## Fe$_{2}$O$_{12}$Sr$_{3}$W$_{2}$ [R3], element: Fe
r2SCAN, calibrated results
⁵⁷Fe isomer shift: 0.52 mm/s